DFT results

| Crystal | Symmetry | Case | Theory | Remark | Result |
|---|---|---|---|---|---|
| C1 Si5 | R32 | -0.5% (0001) biaxial strain | DFT-HSE06 | - | atomic volume 15.9 A^3/atom |
| cobalt nickel silicide (CoNi$_3$Si$_4$) | R3 | +1% (11$\bar{2}$0) biaxial strain | MACE-MPA-0 (machine-learned potential) | - | atomic volume 11.2 A^3/atom |
| strontium lutetium iron oxide (Sr$_2$LuFeO$_6$) | Fm$\bar{3}$m | +2% (001) biaxial strain | TM | not the ground state | maximum spin magnetic moment on a single atom 2.355 μB |
| zirconium ruthenium carbide (Zr$_2$Ru$_6$C) | Fm$\bar{3}$m | - | AM05 | - | DOS within ~0.2 eV of E$_F$ 0.970 states/eV per atom |
| L10 CoPt | P4/mmm | -2.25% biaxial strain in the (001) plane, other dimensions held | MEAM (force field) | - | E(ε) − E(0) 25.62 meV per atom; average in-plane stress (tensile positive) -14.41 GPa |
| Mg2 S2 Te1 Zn1 | Cmc2$_1$ | - | DFT-PBEsol | - | enthalpy of formation -1.02 eV/atom |
| iron germanide (Fe$_5$Ge) | P$\bar{3}$m1 | -1% (11$\bar{2}$0) biaxial strain | PET-OMat-S (machine-learned potential) | - | E(ε) − E(0) 2.169 meV per atom; average in-plane stress (tensile positive) -3.040 GPa |
| CdWN2 | P63/mmc | on the lattice of ZnWN2 | TASK | - | hole conductivity effective mass (directional harmonic mean) 0.692 m₀ |
| Hf3B4 | Immm | at 10 GPa | DFT-r2SCAN | - | atomic volume 11.1 A^3/atom |
| iron vanadium oxide (Fe$_2$V$_2$O$_7$) | C2/c | - | SOGGA | doubtful: it includes the strain energy of another functional's geometry | enthalpy of formation -1.86 eV/atom |
| sodium molybdenum indium fluoride (NaMoIn$_2$F$_6$) | Fm$\bar{3}$m | - | DFT-PBEsol | - | maximum spin magnetic moment on a single atom 2.417 μB |
| Al3 As2 Ga1 P2 | Pm | -3% strain applied along the [010] axis | DFT-PBEsol | - | atomic volume 21.2 A^3/atom |